When Bi in place of Ge or Si at the interface of Ge on Si0.25Ge0.75(001) (1.59×10¹⁴ per cm²) is calculated with HSE06 hybrid DFT (remark: the alloy is an ordered stand-in), the relative energy (Ge site in bulk-like Si₀.₂₅Ge₀.₇₅ vs. main interface site) is 0.00 eV, the solute energy measured from the principal interface site (substitutional for Ge, third Si₀.₂₅Ge₀.₇₅ atomic plane) is 0.00 eV, the energy of the substitutional solute in the first atomic layer on the Ge side, relative to the primary interface site is 0.00 eV and the energy change on moving the impurity from the main interface site to a substitutional site in the germanium interior is 0.01 eV. When F as an interstitial at the interface of C49-TiSi2(021) on Si(110) (1.19×10¹⁴ per cm²) is calculated with r2SCAN meta-GGA (remark: another sort of site lies lower; the contact is strongly strained; an idealized interface; this method failed its lab check), the energy of the interstitial configuration in the interior of silicon, measured from the primary interface site is 2.42 eV, the energy change on moving from the main interface site to an interstitial site in the interface is 0.00 eV, the energy difference between X_Si in bulk C49-TiSi₂ and the impurity at the main interface site (bulk minus interface) is 2.65 eV and the energy cost of moving the impurity from the main interface site to an interstitial site in bulk C49-TiSi₂ is 3.69 eV. When interfacial B_Si in the abrupt model of SiO₂ on Si(110) (sheet concentration of 1.59×10¹⁴ atoms/cm²) is calculated with r2SCAN meta-GGA (remark: a nearly equal site gives another shift; energies inside the insulator are largely the cost of charging the slab; an idealized interface; this method failed its lab check), the relative energy (O site in bulk-like SiO₂ vs. main interface site) is 2.60 eV. We ran r2SCAN meta-GGA on interfacial Sb_Si in the graded model of SiO₂ on Si(110) (sheet concentration of 1.59×10¹⁴ atoms/cm²) (remark: another sort of site lies lower; a nearly equal site gives another shift; energies inside the oxide are probably several eV too high; an idealized interface; this method failed its lab check) and found that its relative energy (Si site in bulk-like SiO₂ vs. main interface site) is 5.44 eV. We ran r2SCAN meta-GGA on NiSi(001) film on Si(001) substrate, Sc on the Ni site at the interface (sheet concentration of 1.12×10¹⁴ atoms/cm²) (remark: another sort of site lies lower; a nearly equal site gives another shift; the contact is strongly strained; an idealized interface; this method failed its lab check) and found that its energy of the interstitial configuration in the interior of silicon, measured from the primary interface site is 3.32 eV, its energy change on moving from the main interface site to an interstitial site in the interface is -0.10 eV, its interface Ni-site substitution energy relative to the main interface site is 0.00 eV, its solute energy measured from the principal interface site (substitutional for Ni, third NiSi atomic plane) is 0.07 eV, its site energy w.r.t. the main interface site (substituting for Ni, 4th NiSi atomic layer) is 0.31 eV and its relative energy (Ni site in bulk-like NiSi vs. main interface site) is 2.32 eV. When a substitutional Sn impurity (Ge or Si site) at the Si₀.₇₅Ge₀.₂₅-on-Si(110) interface (sheet concentration of 1.19×10¹⁴ atoms/cm²) is calculated with r2SCAN meta-GGA (remark: the alloy is an ordered stand-in), the energy change on moving the impurity from the main interface site to a substitutional site in the silicon interior is 0.02 eV, the ΔE vs. main interface site (Si site, atomic layer 5 of Si) is 0.02 eV, the ΔE (substituting for Si in Si atomic layer 3, relative to the main interface site) is 0.01 eV, the solute energy relative to the main interface site (Si site, second atomic layer on the Si side) is 0.01 eV, the energy of the substitutional solute in the first atomic layer on the Si side, relative to the primary interface site is 0.00 eV and the energy on the Si site in the first atomic layer of Si₀.₇₅Ge₀.₂₅ relative to the main interface site is 0.01 eV. When Al substituting for Si at the Sc₃Si₅(112̄0)/Si(001) interface (sheet concentration of 1.12×10¹⁴ atoms/cm²) is calculated with r2SCAN meta-GGA (remark: a nearly equal site gives another shift; an idealized interface; this method failed its lab check), the energy change on moving the impurity from the main interface site to a substitutional site in the silicon interior is 1.08 eV, the E(Si site, 7th Si atomic layer) − E(main interface site) is 0.88 eV, the ΔE (substituting for Si in Si atomic layer 3, relative to the main interface site) is 0.40 eV, the solute energy relative to the main interface site (Si site, second atomic layer on the Si side) is 0.10 eV, the energy of the substitutional solute in the first atomic layer on the Si side, relative to the primary interface site is 0.00 eV and the solute energy measured from the principal interface site (substitutional for Si, third Sc₃Si₅ atomic plane) is 0.09 eV. We ran HSE06 hybrid DFT on zinc substituted for aluminum or gallium at the interface between AlAs and the GaAs(001) substrate (sheet concentration of 1.56×10¹⁴ atoms/cm²) and found that its relative energy (Ga site in bulk-like GaAs vs. main interface site) is -0.04 eV, its site energy w.r.t. the main interface site (substituting for Ga, 4th GaAs atomic layer) is 0.00 eV, its energy difference ΔE (Ga site in the 2nd GaAs atomic plane minus main interfacial site) is 0.04 eV and its relative energy (Al site in bulk-like AlAs vs. main interface site) is 0.22 eV. When As substituting for Ge or Si at the interface between Si₀.₅Ge₀.₅ and the Ge(001) substrate (sheet concentration of 1.55×10¹⁴ atoms/cm²) is calculated with HSE06 hybrid DFT (remark: the alloy is an ordered stand-in), the energy change on moving the impurity from the main interface site to a substitutional site in the germanium interior is 0.15 eV, the energy on the Ge site in the first atomic layer of Si₀.₅Ge₀.₅ relative to the main interface site is 0.03 eV, the energy difference ΔE (Ge site in the 2nd Si₀.₅Ge₀.₅ atomic plane minus main interfacial site) is 0.00 eV and the relative energy (Ge site in bulk-like Si₀.₅Ge₀.₅ vs. main interface site) is -0.06 eV. We ran r2SCAN meta-GGA on Br in an interfacial interstitial site of the Ge-on-Si(110) heterostructure (sheet concentration of 1.59×10¹⁴ atoms/cm²) (remark: another sort of site lies lower) and found that its energy of the interstitial configuration in the interior of germanium, measured from the primary interface site is 0.01 eV. We ran HSE06 hybrid DFT on germanium replacing silicon at the interface of TiC(111) with 4H-SiC(0001̄) (sheet concentration of 3.05×10¹⁴ atoms/cm²) (remark: an idealized interface; the same calculation in r2SCAN failed its lab check on Si and Ge) and found that its relative energy of the dopant on a bulk-like Si site in 4H-SiC, referenced to the main interface site is -0.03 eV, its substitutional site energy on the Si site in the fourth atomic layer of 4H-SiC, relative to the main interface site is 0.00 eV and its substitutional impurity energy on the Si site in the second atomic layer of 4H-SiC, relative to the main interface site is 0.12 eV. We ran HSE06 hybrid DFT on H_i at the InAs/GaSb(001) heterointerface (sheet concentration of 1.33×10¹⁴ atoms/cm²) and found that its energy change on moving from the main interface site to an interstitial site in the interior of GaSb is 0.02 eV, its energy change on moving from the main interface site to an interstitial site in the interface is 0.00 eV and its energy change on moving from the main interface site to an interstitial site in the interior of InAs is 0.04 eV.